{"formula": "LiHfON", "sg": "P4/mmm", "xc": "r²SCAN", "theoretical least direct gap with spin-orbit coupling [eV]": 0.13}